Within r2SCAN, a 2D sheet of orthorhombic NaCN4H3O in Pmma (1 layer) (remark: doubtful) is found to have a hole mass (harmonic mean over directions) of 2.002 m_e. Within r2SCAN, Be2Zn4TeSe5 in Cm is found to have a hole mass (harmonic mean over directions) of 0.339 m_e, a shear modulus (Hill average) of 33.14 GPa, a Young's modulus (Hill average) of 85.00 GPa, an energy of mixing from BeZn2Te3 and BeZn2Se3 in the P3m1 structure of 32.43 meV/atom, a Poisson's ratio (Hill average) of 0.282 and a longitudinal speed of sound in a polycrystal of 4.640 km/s. monoclinic CaLaAgSe3 in P21/m was studied in LDA, where its hole mass (harmonic mean over directions) equals 0.858 m_e. Within HSE06, rhombohedral Ga6NP4As in R3 is found to have a hole mass (harmonic mean over directions) of 0.357 m_e.